Simulation summary

formula, system, functional, remark, segregation energy from a substitutional site in bulk WSi2 (negative if bound) [eV]
B_Si at the (211) twin boundary in C11b WSi2, "solute swapped for a Si atom 3.4 Å from the plane of the boundary, one per 0.85 nm² of boundary area", r²SCAN, not checked against measurements, -0.05
"substitutional C on Si sites at the WSi2(110)/TiN(111) interface (tetragonal WSi2, N-terminated TiN)", "most open Si site substituted (one solute per 0.71 nm²), 4:9 commensurate cells, misorientation 0.2°, TiN strains 1.2% and 0.4%", r²SCAN, "not checked against measurements; an idealized interface, with no sites tried inside the TiN", -0.85